Calculated properties

Crystal & Space group & System & Theory & Remark & Result \\
\hline
diamond cubic Si & No. 227 & point defect Ta_{i} & r²SCAN & this charge state isn't settled; may be far off, from a poor partition & Bader charge of the Ta atom (defect charge +1) 0.82 e \\
ZnInGaO4 & R3m & interstitial Ta & r²SCAN & the guest may have taken a host atom's site; this charge state isn't settled & Bader charge of the Ta atom (defect charge +5) 3.05 e \\